First-principles data

A neutral vacant P site (Va<sub>P</sub>) (4-fold site) in Mo2 P3 (space group P-6m2, No. 187) (35 atoms per supercell) was studied in LDA, where its electronic DOS in a window of about ±0.4 eV centered on the Fermi energy equals 0.318 states/eV per atom.
Within r²SCAN, Hg1 S4 Se1 Zn4 (space group Imm2, No. 44) is found to have a lattice parameter along the a axis of 3.908 angstrom, a lattice constant b of 3.910 angstrom, a c-axis lattice parameter of 27.97 angstrom, a D<sub>calc</sub> of 5.202 g/cm³, a mean nearest-neighbor separation of 2.374 angstrom and a closest atom–atom distance of 2.339 angstrom.
A neutral Sc vacancy (site 1 of 5) in MgSc14Hf (space group P4/mmm) (32-atom cell) was studied in r2SCAN+SOC, where its electronic DOS in a window of about ±0.4 eV centered on the Fermi energy equals 1.629 states/eV per atom.
A (001) film of AgSnMnTe3 (about 9 Å thick (on the ordered crystal's own axes), with S for the outermost Te) was studied in PBEsol+DMFT, where its maximum long-time d-shell magnetic moment in the paramagnetic phase equals 4.366 Bohr magnetons and its maximum equal-time d-shell moment equals 4.444 Bohr magnetons.
Within r²SCAN, Ca4AgAu3Pb8 (space group I-42m) is found to have an average volume per atom of 26 A^3/atom.
CaCdV2O7 (space group C2) was studied in r²SCAN, where its electron effective mass equals 2.12 mₑ.
Al1 Cr1 F6 (space group R-3, No. 148) was studied in PBEsol+DMFT, where its maximum long-time d-shell magnetic moment in the paramagnetic phase equals 2.945 Bohr magnetons and its maximum equal-time d-shell moment equals 3.025 Bohr magnetons.
Hf4 In2 N7 Sc1 (space group C2/m, No. 12) was studied in HSE, where its electronic DOS in a window of about ±0.4 eV centered on the Fermi energy equals 0.127 states/eV per atom.
The (010) face of Mg3 S2 Se1 (space group Immm, No. 71) (t<sub>film</sub> = 5.3 Å) was studied in HISS, where its theoretical lowest direct band-gap energy E<sub>dir</sub> equals 3.962 eV.
The (100) face of As1 Sc1 Te1 (space group P4/nmm, No. 129) (t<sub>film</sub> = 3.9 Å) was studied in LDA, where its ionization energy equals 5.2 eV.
A (110)-oriented film of Ca1 Sr3 Zn2 (~8 Å thick) was studied in GGA-PBEsol, where its WF equals 2.8 eV.
Zr4Ta2C5 (space group C2/m) was studied in MACE-MPA-0 (machine-learned potential), where its compression modulus equals 231 GPa.